DFT results

With r²SCAN, we obtain for Ru migration by the vacancy mechanism in TiTaN2 in I41/amd (an ordered alloy, on N's site, paired with a vacancy of N) (remark: this method missed its lab check; diffusion in real samples may be far faster) an activation energy of diffusion with equilibrium vacancies (against N2) of 3.38 eV.

Calculations on gaseous C5F12 (name: perfluoropentane) with PBE0-D3(BJ)//ωB97X-D3(BJ) yield a vertical ionization energy of 12.22 eV and an adiabatic ionization energy of 11.46 eV.

With PBEsol ΔSCF on r²SCAN+rVV10 geometries, we obtain for a Si atom (bonded to 3 Cl and Si; one of 2 alike) of intact adsorbed Si2Cl6 on bare (110)-oriented molybdenum surface (coverage 0.89 per nm²) (remark: its lab check passed, but had no case like this; at best metastable, as a reacted form is lower) a core-level Si 2p3/2 binding energy (from the Fermi level, calibrated to one measured line) of 102.36 eV.

With r²SCAN on HSE06 geometries, we obtain for a pair made of a silicon vacancy and a nitrogen-for-carbon substitution (VSi–NC) in 4H-carborundum (4H polytype, charge -1, spin 1, on the hexagonal site of C and the quasi-cubic site of Si, about Cs symmetry) (remark: such values missed their lab check; not corrected for spin contamination) a zero-field splitting D (spin-spin part only) of 2004 MHz and a size of the zero-field splitting E (spin-spin part only) of 238 MHz.